crystal; space group; method; C11 [GPa]; C12 [GPa]; C13 [GPa]; C22 [GPa]; C23 [GPa]; C33 [GPa]
BaAl2Si2O8; P21/c; r2SCAN meta-GGA; 128; 52.9; 56.2; 144; 47.3; 88.6